Computed values

[r2SCAN meta-GGA] amorphous La0.8Zr0.2O1.16N0.29 on 4H-SiC (remark: a learned potential made the glass): volumetric mass density of the gate dielectric = 5.747 g/cc, gate dielectric optical permittivity ε_opt = 4.715
[r2SCAN+rVV10] body-centered cubic Ra(100) with a cubic ScAl3(100) overlayer: work of separation = 1.02 J/m², minimum interfacial distance = 3.24 Å, ΔΦ (film relative to the substrate) = 2.14 eV
[r2SCAN+rVV10] tetragonal Pt2Si(101) with a cubic Laves phase YRh2(111) overlayer: work of separation = 3.38 J/m², minimum interfacial distance = 2.52 Å, ΔΦ (film relative to the substrate) = -1.38 eV
[r2SCAN+rVV10] C2/c Y2MoO6(100) on P21/m ZrS3(001): work of separation = 0.36 J/m², minimum interfacial distance = 2.84 Å, interfacial dipole shift = 0.19 eV
[r2SCAN meta-GGA] Ga in place of Ge at the interface of Al(001) on Ge(001), 1.55×10¹⁴ per cm² (remark: an idealized interface; this method failed its lab check): change in electron barrier height upon doping = 0.09 eV
[r2SCAN+rVV10] t-ZrO2(001) with a cubic IrP3(100) overlayer: work of separation = 0.76 J/m², minimum interfacial distance = 1.64 Å, interfacial dipole shift = 0.92 eV
[r2SCAN with HSE06 band edges] IrSi on top of ZnTe(001) (remark: this method failed a lab check: a barrier's change between two contacts on one III–V crystal; this method failed a lab check: a barrier's change between two nitrides or other such compounds on Si or Ge): n-type SBH = 1.00 eV, p-type SBH = 0.96 eV
[r2SCAN+rVV10] B1 MgO(100) with a β-Li3Sb(100) overlayer: work of separation = 0.78 J/m², minimum interfacial distance = 1.93 Å, interfacial dipole shift = 0.66 eV
[r2SCAN meta-GGA] crystalline MoAlC2 on amorphous HfO2 with 2 O/nm² between them (remark: a learned potential made the glass; this method failed its lab check): effective metal work function = 3.973 eV
[HSE06+SOC] Hg0.1875Cd0.8125S/ZnTe on ZnTe(001): electron barrier from the first layer into the second layer = 1.428 eV, hole barrier from the first layer into the second layer = -0.970 eV, theoretical E_g(first layer) = 1.531 eV, theoretical E_g(second layer) = 1.989 eV
[r2SCAN+rVV10 with HSE06 band edges] I-42d AgInTe2(110) on P-4m2 HgCdTe2(100) [zincblende (110)], fit 2 (remark: not checked against measurements): hole barrier from the film into the substrate = 0.02 eV, electron barrier from the substrate into the film = 0.38 eV
[r2SCAN+rVV10 with HSE06 band edges] hexagonal ZnS(10-10) [4H polytype]/orthorhombic Sr3As4(110) heterojunction: hole barrier from the film into the substrate = -1.41 eV, electron barrier from the substrate into the film = 0.90 eV
[r2SCAN+rVV10 with HSE06 band edges] cubic Si(100)/orthorhombic PbBr2(001) heterojunction: hole barrier from the film into the substrate = 2.29 eV
[r2SCAN meta-GGA] TaB on 3C-SiC(110): areal energy density of the interface = 2.94 J/m²
[r2SCAN with HSE06 band edges] TiAl on diamond(111) (remark: this method failed its lab check): n-type SBH = 4.05 eV, p-type SBH = 1.25 eV
[r2SCAN+rVV10] anosovite-type Ta3N5(110) with an orthorhombic AlGaN2(100) [wurtzite (11-20)] overlayer: work of separation = 1.98 J/m², minimum interfacial distance = 1.86 Å, interfacial dipole shift = 0.27 eV
[r2SCAN+rVV10 with HSE06 band edges] hexagonal TiB2(10-11)/rhombohedral CaMgC2O6(21-34) interface (remark: this method failed a lab check: a barrier's change between two metals on one substrate): n-type SBH = 2.48 eV, p-type SBH = 4.72 eV
[r2SCAN+rVV10] monolayer MoSe2/VTe2: W_ad (unrelaxed) = 0.286 J/m², out-of-plane spacing between the 2D layer and the electrode = 3.67 Å, WF of the contact = 4.840 eV, change in E_vac after adding the 2D layer = 0.020 eV
[r2SCAN with hybrid band edges] amorphous Sr0.8Ta0.2O1.11N0.12/Si gate stack (remark: a learned potential made the glass; this method failed its lab check): conduction band offset (insulator relative to the semiconductor) = 1.188 eV, valence band offset (hole barrier) = 2.258 eV
[a dielectric-dependent hybrid+SOC] KTaO3/PbHf0.75Sn0.25O3 heterostructure, pseudomorphic on PbHf0.75Sn0.25O3(001) (remark: this method failed a lab check: barrier for electrons): electron barrier from the first layer into the second layer = 0.645 eV
[r2SCAN with HSE06 band edges] InNb in contact with amorphous HfO2 (remark: a learned potential made the glass; doubtful): p-type SBH = 3.991 eV
[r2SCAN+rVV10 with HSE06 band edges] eulytine-type Bi4Ge3O12(100)/matlockite-type BaHBr(001) heterojunction: hole barrier from the film into the substrate = -1.35 eV
[a dielectric-dependent hybrid+SOC] β-Al0.5In0.25Ga1.25O3/β-Al0.5Ga1.5O3 on β-Al1.5In0.5O3(010) (remark: this method failed a lab check: barrier for holes): hole barrier from the first layer into the second layer = 0.058 eV
[r2SCAN+rVV10 with HSE06 band edges] CdPSe3/WS2 heterobilayer: electron barrier from the bottom layer into the top layer = -0.060 eV
[r2SCAN+rVV10] hexagonal MoS2(0001) with a cubic InAs(111)A overlayer: work of separation = 0.37 J/m², minimum interfacial distance = 3.21 Å, interfacial dipole shift = -0.34 eV
[r2SCAN with hybrid band edges] amorphous Zr0.9Ba0.1O1.38N0.35 on GaN (remark: a learned potential made the glass): valence band offset (hole barrier) = 0.182 eV
[r2SCAN with HSE06 band edges] HfPd3 on AlGaN2(0001) (remark: this method failed its lab check): n-type SBH = 1.96 eV, p-type SBH = 2.22 eV
[r2SCAN+rVV10] I4/mmm ZrH2(101) on Fm-3m Ag(100): work of separation = 1.96 J/m², minimum interfacial distance = 2.12 Å, ΔΦ (film relative to the substrate) = -0.56 eV
[HSE06 hybrid DFT] cubic GaAs(110)/cubic CdS(110) heterojunction: hole barrier from the film into the substrate = 1.38 eV
[r2SCAN+rVV10] trirutile-type MgTa2O6(101) with a face-centered cubic Al(110) overlayer (remark: this method failed a lab check: work of separation): work of separation = 0.92 J/m²
[r2SCAN+rVV10] V(110) on K-ended KMgF3(001) (cubic perovskite structure) (remark: this method failed a lab check: a work of adhesion's change between two substrates): work of separation = 0.39 J/m², adhesion work (no more than twice the surface energy of the metal) = 0.39 J/m², wetting angle = 150 degrees
[r2SCAN+rVV10 with HSE06 band edges] Fd-3m MgAl2O4(111) on Pnma SrCO3(001): hole barrier from the film into the substrate = 0.84 eV, electron barrier from the substrate into the film = 1.71 eV